crystal	space group	functional	remark	result
TaInSe2(0001) surface	P-6m2	r²SCAN	on the In side of (0001), next to In	barrier to splitting adsorbed CO2 in r2SCAN 1.30 eV; barrier to splitting gaseous CO2 in r2SCAN 1.25 eV; transition-state energy for splitting CO2 in r2SCAN 1.25 eV
Rh7Mg4P6(111) surface	Im-3m	r²SCAN	on (111), C next to Rh, O to Mg and Rh	barrier to splitting adsorbed CO2 in r2SCAN 1.34 eV; barrier to splitting gaseous CO2 in r2SCAN 0.62 eV; energy of CO2's fragments side by side in r2SCAN 0.15 eV; transition-state energy for splitting CO2 in r2SCAN 0.62 eV
Pd16B3(310) surface	C2/c	r²SCAN	on (310), C next to Pd, O to B	barrier to splitting adsorbed CO2 in r2SCAN 0.10 eV